A free-standing 0.67 nm thick (110) film of molybdenum (Im-3m) (slab of 3 atomic layers, ordered F adlayer (7.1 atoms/nm²) on the top surface, 300 K, transport along [001]) was studied in RPBE on rescaled r2SCAN geometries (remark: not checked against measurements), where its ballistic Landauer conductance per unit width at μ − EF = -0.2 eV equals 10.7 G₀/nm, its ballistic Landauer conductance per unit width at μ − EF = -0.1 eV equals 9.44 G₀/nm, its ballistic Landauer conductance per unit width at μ − EF = +0.1 eV equals 9.41 G₀/nm and its ballistic Landauer conductance per unit width at μ − EF = +0.2 eV equals 10.5 G₀/nm.
A Si atom (bonded to 3 O at 1.64 to 1.65 Å and 1 Si at 2.53 Å; 1.3 Å from the defect's centre; 5.8 Å into the amorphous SiO2 from the interface at the C face (000-1) of 4H-SiC) at an O vacancy (charge 0; 5.4 Å into the amorphous SiO2 from the interface at the Si face (0001) of 4H-SiC) in a stack of nitrided SiO₂ on the (0001) and (000-1) faces of 4H-SiC was studied in r2SCAN ΔSCF on HSE06 geometries (remark: atoms' shifts narrowly missed their lab check; one small model of the interface; the frozen core made Si's shifts 12% too large in test molecules; includes this model's interface dipole), where its shift in the silicon 2p core-electron binding energy from its mean inside the pristine 4H-SiC equals 2.10 eV.
Within LDA on r2SCAN+rVV10 geometries, a polar o-phase (Pca21) HfO₂ (101) film with 12 layers of metal ions and vacuum on both sides (c-axis polarization, per 36 Å² cell: 1 extra OH⁻ on the positive side, 1 extra H⁺ on the negative side) (remark: not checked against measurements; sensitive to the arrangement of H) is found to have an E_vac(P+ face) − E_vac(P− face) of 0.29 eV.
Within rev-vdW-DF2, H₂O(ad) + O(ad) → 2 OH(ad) on (110)-oriented W (remark: not checked against measurements) is found to have a ΔEr (each adsorbed species calculated separately) of -0.03 eV.
Within r2SCAN with HSE06 band edges, aluminum on the carbon site in silicon carbodiimide nitride (Aea2) (remark: such peaks were too low in GaN; this method missed its lab check on levels) is found to have a peak photon energy emitted if electron capture by the 0 charge state is radiative of 2.60 eV.
Within r²SCAN, the hydrogen interstitial in zirconium mononitride (Fm-3m) (most favorable position, H surrounded by 4 Zr and 4 N atoms) is found to have an energy quantum of the softest of the three localised hydrogen vibrations with the host held fixed of 170 meV, an intermediate ħω of the three localized H modes in a rigid host lattice of 170 meV and a highest H vibrational frequency ħω in the rigid-lattice approximation of 170 meV.
the transition state of the gas-phase protolysis Ru(EtCp)2 + CH3OH → Ru(CH3O)(EtCp) + EtCpH (singlet path; EtCpH: 1-ethylcyclopentadiene) was studied in ωB97X-D3(BJ), where its abs(ν_imag) equals 994 cm⁻¹ and its net Hirshfeld charge on the first reactant moiety equals 0.16 e.
Within r2SCAN+rVV10, a gain peak (mostly the O-H stretch of OH bonded to two Al) in the infrared difference spectrum (after less before, reacting groups only, field normal to the surface, 20 cm-1 line width) of the step O-H* + HfI4 → O-HfI3* + HI on α-Al₂O₃(0001) (hydroxylated, bridging OH: 15.3 nm⁻²) (cell area 1.4 nm²) (remark: not checked against measurements; the product may have lower forms) is found to have a per-cell gain in infrared absorption intensity, given as that of one equally tall line of 130 km/mol.
Within r²SCAN, a Zn atom (bonded to 4 O; 3.49 Å from the defect) at an O vacancy (charge +2; the missing O was bonded to 1 In and 3 Zn; nearest metals Zn at 2.2 Å, Zn at 2.6 Å, In at 2.7 Å, Zn at 2.7 Å and Zn at 3.3 Å) in non-crystalline In–Ga–Zn oxide with [In]:[Ga]:[Zn] = 3:1:1 (remark: not checked against measurements; a learned potential made the glass; without the cell's charged background, about 0.2 eV higher per unit of positive charge; with the core hole its sign may differ) is found to have an initial-state chemical shift of the Zn 1s binding energy from its mean in the defect-free film of 0.23 eV and an initial-state Zn 1s core-level binding energy shift relative to the same atom in the defect-free structure of 0.33 eV.
Ru(CH3C(O)CHC(CH2)O)(acac) adsorbed on Ru(10-15) (acac: acetylacetonate) was studied in rev-vdW-DF2, where its shortest bond between an Ru atom of the adsorbate and an Ru atom of the surface equals 2.47 angstrom, its shortest interfacial C–Ru bond, adsorbate C to surface Ru equals 2.17 angstrom, its shortest interfacial O–Ru bond, adsorbate O to surface Ru equals 1.96 angstrom, its longest C-C bond length in the adsorbate equals 1.51 angstrom, its longest Ru–O bond in the adsorbed species equals 2.13 angstrom and its longest C–O bond in the adsorbed species equals 1.35 angstrom.
the aqueous cleavage of the P-O bond of PO(OH)2-OSi(OH)3 (a cluster model of phosphosilicate glass) by acid hydrolysis with H3O⁺ (3 further explicit waters, etchant at 1 mol/L, associative path) was studied in ωB97M-V/SMD//B3LYP-D4 (remark: this method missed its lab check; probably too high, as the hydronium must stay beside the bond), where its activation free energy at 25 °C (largest rise from the reactants or any earlier minimum) equals 123.3 kJ mol⁻¹, its log10 of the Eyring rate constant per bond (s⁻¹) at 25 °C and 1 M etchant equals -8.8 and its decimal logarithm of the second-order Eyring rate coefficient per bond in dm³ mol⁻¹ s⁻¹ at 25 °C and infinite dilution equals -8.8.
The oxygen interstitial in cristobalite-like germanium(IV) selenide (I-42d) was studied in r2SCAN+rVV10 with HSE06 band edges (remark: a lower state may be missing; the guest may have taken a host atom's site), where its (+2/0) defect level above the top of the valence band equals 0.35 eV, its (+2/0) defect level below the bottom of the conduction band equals 2.03 eV, its (0/-2) defect level above the top of the valence band equals 1.92 eV and its (0/-2) defect level below the bottom of the conduction band equals 0.45 eV.
single Fe atom on freestanding 1T-SnS₂ monolayer with two S vacancies at nearest sites on opposite faces was studied in rev-vdW-DF2 on r2SCAN+rVV10 geometries (remark: the same calculation in r2SCAN+rVV10 missed its lab check; a lower state that displaces an atom of the sheet isn't counted), where its binding strength at the deepest site, measured from the isolated atom (positive if bound) equals 4.41 eV and its most favourable site energy, adatom on the perfect sheet taken as zero equals -0.53 eV.
the gas-phase dissociative ionization e⁻ + Ru(C6H6)(chd) → Ru(C6H6)⁺ + chd + 2 e⁻ (chd: 1,3-cyclohexadiene) was studied in r2SCAN-D4//ωB97X-D3(BJ) (remark: not checked against measurements), where its thermochemical onset at 0 K equals 10.01 eV.
Within transition-state theory with Eckart tunneling on ωB97M-V//ωB97X-D3(BJ), the gas-phase reaction WCl5 + C6H5OH → W(OC6H5)Cl4 + HCl (second reactant: a molecular model of a phenolic hydroxyl; surface modeled: an oxidised carbon mask, or a resist) (remark: not checked against measurements; strong spin-orbit coupling is left out) is found to have a log10(k∞/k_coll) at 100 °C of -6.4, a log10(k∞/k_coll) at 200 °C of -6.4, a log10(k∞/k_coll) at 300 °C of -6.3 and a log10(k∞/k_coll) at 400 °C of -6.2.
O3 adsorbed on 4H-SiC(0001), with one H on each top Si atom (coverage 1.02 per nm², intact) was studied in r2SCAN+rVV10 (remark: not checked against measurements; at best metastable, as a reacted form is lower in r2SCAN+rVV10), where its adsorption energy, defined as E(adsorbate/surface) − E(surface) − E(free adsorbate) equals -0.18 eV.
The hydrogen interstitial in indium(III) phosphide (charge +1, C3v symmetry, local vibrational mode: the 2nd highest of 4 found about its light atoms, a bend or wag of H across its bond to P, 2-fold degenerate) was studied in r²SCAN (remark: further local modes may be missing), where its vibrational frequency in the harmonic approximation equals 419 cm⁻¹ and its vibrational wavenumber in the harmonic approximation using a cell with 64 sites and a single k point equals 415 cm⁻¹.
Within r²SCAN, an interstitial Ni atom in amorphous hydrogenated silicon carbonitride, a-SiCN:H, containing 39 at.% H (charge state -1, averaged over the lowest-energy site in each cell) (remark: the glass is a bond-switching model) is found to have a Bader charge of Ni of 0.11 e and a total spin moment M_tot of 1 Bohr magnetons.
gaseous GaOCl (name: chlorooxogallium) was studied in ωB97M-V without VV10//ωB97X-D3(BJ), where its dipole moment equals 3.65 D.
Within LDA, tetragonal (P42/nmc) Hf0.5Zr0.5O2 with V on 12.5% of the cation sites and N on 6.25% of the anion sites (stress-free, one quasi-random Hf14Zr14V4O60N4 cell) (remark: not checked against measurements; the tetragonal cell is distorted, and is tetragonal only on average) is found to have a calculated energy band gap (counting any defect levels) of 1.94 eV.
An O atom (bonded to 1 In, 2 Ga and 1 Zn; 3.36 Å from the defect) at interstitial H (charge -1; as a hydroxyl; nearest metals Zn at 2.5 Å, In at 2.7 Å, Ga at 2.7 Å, Ga at 2.9 Å and Ga at 3.0 Å) in non-crystalline In–Ga–Zn oxide with [In]:[Ga]:[Zn] = 2:1:2 was studied in r²SCAN (remark: such values missed their lab check; a learned potential made the glass; it may ionize in a larger cell; metals trap two of the electrons, and in HSE06 such forms are almost never as stable as charge +1; includes a lasting rearrangement of the glass), where its ¹⁷O QCC (C_Q) equals 5.18 MHz and its quadrupolar asymmetry equals 0.33.
the reaction SiHClBr₂(g) → SiHBr₂(g) + Cl(g) was studied in CCSD(T)//ωB97X-D3(BJ) (remark: not checked against measurements), where its BDE at 0 K equals 4.61 eV.
the gas-phase dissociative electron attachment e⁻ + GaCl(NH2)2 → GaCl(NH2)⁻ + NH2 was studied in CCSD(T)//ωB97X-D3(BJ) (remark: not checked against measurements), where its thermochemical onset at 0 K equals 1.52 eV.
Within rev-vdW-DF2, cod adsorbed on Cu(111) (cod: 1,5-cyclooctadiene) is found to have a longest C-C bond length in the adsorbate of 1.54 angstrom.
Within PBEsol on r2SCAN geometries, F on O's site (2.4 Å into the amorphous SiO2 from the electrode's outer plane; nearest its centre are F at 0.0 Å, Si at 1.6 Å and Ru at 2.4 Å) in a stack of amorphous SiO2 between Ru(0001) electrodes with 1.1 more O per nm² (remark: atoms' shifts narrowly missed their lab check; one small model of the interface) is found to have a defect-induced Ru 3d BE shift in the initial-state approximation (one atom, 3.7 Å from the defect center) of -0.02 eV, a defect-induced Ru 3d core-level binding energy shift (initial-state approximation, mean of 2 atoms at 3.8 Å from the defect centre) of -0.03 eV, a defect-induced Si 2p BE shift in the initial-state approximation (one atom, 3.8 Å from the defect center) of 0.24 eV, a defect-induced O 1s BE shift in the initial-state approximation (one atom, 4.0 Å from the defect center) of 0.17 eV, a defect-induced Si 2p BE shift in the initial-state approximation (one atom, 4.1 Å from the defect center) of 0.23 eV and a defect-induced O 1s BE shift in the initial-state approximation (one atom, 4.2 Å from the defect center) of 0.21 eV.
Within rev-vdW-DF2, AlH₃F* on Al/Rh-terminated RhAl(110) (remark: this method missed its lab check) is found to have an energy of formation from Al(s), HF(g) and H₂(g) of -3.69 eV.
Within optB88-vdW//r2SCAN+rVV10, (1-ethyl-1,4-cyclohexadiene)(ethylbenzene)ruthenium adsorbed on a full inhibitor layer of butanethiol (bound by BuSH → C4H9S* + ½ H2; 5.6 per nm²), less one molecule per cell, on bare TiN(100) (1.78 nm² cell) (remark: not checked against measurements; the reference layer relaxed to a lower form) is found to have a molecular ΔE_ads (negative for binding) of -0.89 eV.
An In atom (neighbours O at 2.09, 2.13, 2.20, 2.30 and 2.48 Å; H at 1.84 Å; nearest metal In at 3.18 Å; 1.84 Å from the defect) at an O vacancy holding one H (charge +1; as H on metal; the missing O was bonded to 4 In; nearest metals In at 2.1 Å, In at 2.2 Å, In at 2.6 Å, In at 3.0 Å and In at 3.5 Å) in a-In-Zn-O (cation ratio In:Zn = 2:1) was studied in r²SCAN (remark: not checked against measurements; a learned potential made the glass; without the cell's charged background, about 0.2 eV higher per unit of positive charge; with the core hole its sign may differ), where its initial-state chemical shift of the In 1s binding energy from its mean in the defect-free film equals 0.22 eV and its initial-state In 1s core-level binding energy shift relative to the same atom in the defect-free structure equals 0.17 eV.
a single Si atom adsorbed on a suspended 2H-MoTe₂ monolayer was studied in HSE06 (remark: the same atoms are lower as another defect; the spin is unsure; may be a broken-symmetry spin state; such sites, shapes and spins missed their lab check), where its spin magnetic moment per supercell, charge state -2 equals 0.0 Bohr magnetons.
Within r²SCAN, tetragonal (P42/nmc) HfO2 with W on 12.5% of the cation sites and compensating vacancies on 6.25% of the cation sites (stress-free, one quasi-random Hf26W4O64 cell) (remark: not checked against measurements; the tetragonal cell is distorted, and is tetragonal only on average) is found to have a shortest edge length of the pseudo-cubic unit cell of 5.063 angstrom, an intermediate pseudocubic lattice parameter of 5.114 angstrom and a longest pseudocubic lattice parameter of 5.158 angstrom.
An O atom (bonded to 2 In and 2 Zn; 3.68 Å from the defect) at an O vacancy holding one H (charge -1; as H on metal; the missing O was bonded to 1 In and 3 Zn; nearest metals Zn at 1.5 Å, Zn at 2.0 Å, Zn at 2.1 Å, In at 2.1 Å and In at 3.5 Å) in a-In-Zn-O (cation ratio In:Zn = 1:3) was studied in LAK on r2SCAN geometries (remark: such values missed their lab check; a learned potential made the glass; it may ionize in a larger cell; metals trap two of the electrons, and in HSE06 such forms are almost never as stable as charge +1; the sign means little, as η is near 1), where its ¹⁷O QCC (C_Q) equals -1.82 MHz.
An O atom (bonded to 1 In, 1 Ga and 1 Zn; 3.26 Å from the defect) at interstitial H (charge +1; as a hydroxyl; nearest metals Ga at 2.5 Å, In at 2.7 Å, In at 3.0 Å, In at 3.3 Å and Zn at 3.5 Å) in non-crystalline In–Ga–Zn oxide with [In]:[Ga]:[Zn] = 2:1:1 was studied in r²SCAN (remark: not checked against measurements; a learned potential made the glass; without the cell's charged background, about 0.2 eV higher per unit of positive charge; with the core hole its sign may differ), where its initial-state chemical shift of the O 1s binding energy from its mean in the defect-free film equals -0.22 eV and its initial-state O 1s core-level binding energy shift relative to the same atom in the defect-free structure equals 0.26 eV.